First-principles data

a free-standing (011) film of 8 cation layers cut from polar orthorhombic (Pca21) Hf0.5Zr0.5O2, polar axis c, Hf and Zr in alternate planes, in-plane lattice relaxed, with areas as cut, with 1 × (OH⁻ added on the positive face and H⁺ added on the negative face) per 37 Å² cell / r²SCAN+rVV10 (remark: not checked against measurements) / surface energy σ (mean of both faces, relative to the crystal and free H2O at 0 K): 1.36 J m-2 / energy measured from the monoclinic (P21/c) bulk and a reservoir of free H2O at 0 K: 435.3 meV per cation / bulk energy of the parent phase with respect to monoclinic P21/c bulk: 38.7 meV per cation
a free-standing (100) film of 6 cation layers cut from antipolar orthorhombic (Pbca) HfO2, indexed on a 10.0 × 5.2 × 5.0 Å cell, with 1 × (O replaced by NH) on each face per 26 Å² cell / one-shot HSE06 on r²SCAN+rVV10 orbitals and geometries (remark: not checked against measurements) / surface energy σ (mean of both faces, relative to the crystal and free NH3 and H2O at 0 K): 2.59 J m-2 / E_form referenced to monoclinic P21/c bulk and free molecular NH3 and H2O at 0 K: 764.6 meV per cation / bulk energy of the parent phase with respect to monoclinic P21/c bulk: 56.9 meV per cation / surface functionalization energy per O replaced by NH (from the bare film, reactant NH3, byproduct H2O, negative if downhill): 1.033 eV
freestanding ZrO2 membrane with (-111) faces and 10 cation layers, derived from the monoclinic P21/c polymorph, clean slab / one-shot HSE06 on r²SCAN+rVV10 orbitals and geometries (remark: not checked against measurements) / surface energy σ (mean of both faces): 1.04 J m-2 / excess energy over the monoclinic bulk crystal (space group P21/c): 143.8 meV per cation
(001) NiSi surface in Pnma, outer planes as cut: Ni/Si/Si/Ni at depths of 0.0/0.6/1.5/2.1 Å, axes: 5.2 × 3.4 × 5.6 Å / r²SCAN+rVV10//rev-vdW-DF2 (remark: not checked against measurements) / surface energy σ: 2.84 J m-2
free-standing TiO2 in the rutile structure (P42/mnm, (101) slab, thickness = 6 cation layers), (2×1) cell, 3 H2O(ads)/50 Å² on each side / LDA on r²SCAN+rVV10 geometries (remark: the same calculation in r2SCAN+rVV10 missed its lab check) / surface energy σ (mean of both faces, relative to the crystal and free H2O at 0 K): -0.29 J m-2 / average adsorption energy E_ads per H2O molecule, referenced to the clean slab (negative if favourable): -1.725 eV
NiAl in Pm-3m, (100) surface, outer planes as cut: Al/Ni/Al/Ni at depths of 0.0/1.4/2.9/4.3 Å / r²SCAN+rVV10//rev-vdW-DF2 (remark: not checked against measurements) / surface energy σ (at mid-range chemical potentials): 2.44 J m-2